DFT results

GGA-PBEsol gives NaCuF2 (R-3m) a K_0 of 38 GPa.